First-principles data

According to r²SCAN+rVV10, C16H15ClN2O2S (space group P-1) has an average net Bader charge per C atom of 0.16 e, an average net Bader charge per H atom of 0.16 e, an average net Bader charge per O atom of -1.24 e, an average net Bader charge per N atom of -1.32 e, an average net Bader charge per S atom of 0.34 e and an average net Bader charge per Cl atom of -0.25 e.
According to r²SCAN+rVV10, C12H10N2O3 (space group P-1) has an average net Bader charge per C atom of 0.18 e, an average net Bader charge per H atom of 0.10 e, an average net Bader charge per O atom of -0.73 e and an average net Bader charge per N atom of -0.49 e.
At the r²SCAN level, RhPd12Ag3 (space group P4/mmm) shows an average net Bader charge per Rh atom of 0.16 e, an average net Bader charge per Pd atom of -0.05 e and an average net Bader charge per Ag atom of 0.15 e.
According to r²SCAN, AgPdHfMg (space group F-43m) has an average net Bader charge per Mg atom of 1.57 e, an average net Bader charge per Hf atom of 1.61 e, an average net Bader charge per Pd atom of -1.82 e and an average net Bader charge per Ag atom of -1.36 e.
At the r²SCAN level, τ-Al3Ni20B6 shows an average net Bader charge per Ni atom of -0.21 e, an average net Bader charge per Al atom of 2.01 e and an average net Bader charge per B atom of -0.30 e.
According to r²SCAN, Sc4Pt5Ag (space group P4/mmm) has an average net Bader charge per Sc atom of 1.68 e, an average net Bader charge per Pt atom of -1.36 e and an average net Bader charge per Ag atom of 0.07 e.
At the r²SCAN+U level, IrCoAgF6 (space group P-31c) shows an average net Bader charge per Ag atom of 0.85 e, an average net Bader charge per Co atom of 1.55 e, an average net Bader charge per Ir atom of 1.71 e and an average net Bader charge per F atom of -0.69 e.
According to r²SCAN+U, CoLa2O5 (space group Pnma) has an average net Bader charge per La atom of 2.17 e, an average net Bader charge per Co atom of 1.67 e and an average net Bader charge per O atom of -1.20 e.
At the r²SCAN level, Sn2La4Si (space group C2/m) shows an average net Bader charge per La atom of 1.27 e, an average net Bader charge per Sn atom of -1.58 e and an average net Bader charge per Si atom of -1.90 e.
At the r²SCAN level, AlIn2MgLa (space group I-4m2) shows an average net Bader charge per La atom of 1.39 e, an average net Bader charge per Mg atom of 1.47 e, an average net Bader charge per In atom of -1.56 e and an average net Bader charge per Al atom of 0.27 e.
According to r²SCAN, NiZr3 (space group Cmcm) has an average net Bader charge per Zr atom of 0.61 e and an average net Bader charge per Ni atom of -1.84 e.
At the r²SCAN+rVV10 level, Bi2TmCs3S6 (space group C2/m) shows an average net Bader charge per Cs atom of 0.79 e, an average net Bader charge per Tm atom of 1.99 e, an average net Bader charge per Bi atom of 1.39 e and an average net Bader charge per S atom of -1.19 e.
At the r²SCAN level, Hf3CN2 (space group P-3m1) shows an average net Bader charge per Hf atom of 2.06 e, an average net Bader charge per C atom of -2.23 e and an average net Bader charge per N atom of -1.98 e.
At the r²SCAN level, PbTi(PO4)2 (space group C2/c) shows an average net Bader charge per Pb atom of 1.57 e, an average net Bader charge per Ti atom of 2.45 e, an average net Bader charge per P atom of 3.89 e and an average net Bader charge per O atom of -1.48 e.
According to r²SCAN+rVV10, C12H11Br2NO2 (space group P-1) has an average net Bader charge per C atom of 0.24 e, an average net Bader charge per H atom of 0.08 e, an average net Bader charge per O atom of -1.19 e, an average net Bader charge per N atom of -1.28 e and an average net Bader charge per Br atom of -0.07 e.
According to r²SCAN+rVV10, Na2Pb(OH)6 (space group R-3) has an average net Bader charge per Na atom of 0.88 e, an average net Bader charge per Pb atom of 2.16 e, an average net Bader charge per O atom of -1.23 e and an average net Bader charge per H atom of 0.57 e.
At the r²SCAN+rVV10 level, C8H14CdCl2N6O2 (space group P-1) shows an average net Bader charge per Cd atom of 1.20 e, an average net Bader charge per C atom of 0.97 e, an average net Bader charge per O atom of -1.27 e, an average net Bader charge per N atom of -1.31 e, an average net Bader charge per H atom of 0.20 e and an average net Bader charge per Cl atom of -0.69 e.
According to r²SCAN+rVV10, C10H10HgI2N4 (space group P-1) has an average net Bader charge per Hg atom of 0.62 e, an average net Bader charge per C atom of 0.29 e, an average net Bader charge per N atom of -0.93 e, an average net Bader charge per H atom of 0.09 e and an average net Bader charge per I atom of -0.37 e.
At the r²SCAN level, YZrRu2 (space group P4/mmm) shows an average net Bader charge per Y atom of 1.52 e, an average net Bader charge per Zr atom of 1.54 e and an average net Bader charge per Ru atom of -1.53 e.
At the r²SCAN level, ordered Ba0.0625Sr0.75Ca0.1875 (space group P4/mmm) shows an average net Bader charge per Ba atom of 0.43 e, an average net Bader charge per Sr atom of 0.29 e and an average net Bader charge per Ca atom of -1.31 e.
At the r²SCAN+rVV10 level, SrLaSeS (space group R3m) shows an average net Bader charge per Sr atom of 1.44 e, an average net Bader charge per La atom of 1.63 e, an average net Bader charge per Se atom of -1.50 e and an average net Bader charge per S atom of -1.57 e.
At the r²SCAN level, Pt3Ge (space group C2/m) shows an average net Bader charge per Pt atom of -0.31 e and an average net Bader charge per Ge atom of 0.92 e.
At the r²SCAN level, Y3Zn2In (space group P4/mmm) shows an average net Bader charge per Y atom of 1.45 e, an average net Bader charge per Zn atom of -1.46 e and an average net Bader charge per In atom of -1.44 e.
According to r²SCAN, Ta3Nb2Au2 (space group P-1) has an average net Bader charge per Ta atom of 0.37 e, an average net Bader charge per Nb atom of 0.49 e and an average net Bader charge per Au atom of -1.04 e.
At the r²SCAN level, NiTi (space group Pnma) shows an average net Bader charge per Ti atom of 1.31 e and an average net Bader charge per Ni atom of -1.31 e.
According to r²SCAN, VHf3C2As2 (space group P3m1) has an average net Bader charge per Hf atom of 1.84 e, an average net Bader charge per V atom of 1.34 e, an average net Bader charge per C atom of -2.10 e and an average net Bader charge per As atom of -1.33 e.
At the r²SCAN level, RuNi2S4 (space group Imma) shows an average net Bader charge per Ni atom of 0.64 e, an average net Bader charge per Ru atom of 0.81 e and an average net Bader charge per S atom of -0.52 e.
At the r²SCAN level, RuNi3Ti8 (space group P4/mmm) shows an average net Bader charge per Ti atom of 0.79 e, an average net Bader charge per Ni atom of -1.43 e and an average net Bader charge per Ru atom of -1.66 e.
At the r²SCAN+rVV10 level, RuLa2 (space group C2/m) shows an average net Bader charge per La atom of 0.77 e and an average net Bader charge per Ru atom of -1.53 e.
According to r²SCAN, MgNiAl (space group Pnma) has an average net Bader charge per Mg atom of 1.57 e, an average net Bader charge per Ni atom of -2.78 e and an average net Bader charge per Al atom of 1.21 e.
At the r²SCAN+rVV10 level, IrLa6P2S3 (space group C2/m) shows an average net Bader charge per La atom of 1.63 e, an average net Bader charge per Ir atom of -1.84 e, an average net Bader charge per P atom of -1.80 e and an average net Bader charge per S atom of -1.45 e.
At the r²SCAN level, Ta6MgC3S6 (space group C2/m) shows an average net Bader charge per Mg atom of 1.71 e, an average net Bader charge per Ta atom of 1.88 e, an average net Bader charge per C atom of -2.05 e and an average net Bader charge per S atom of -1.14 e.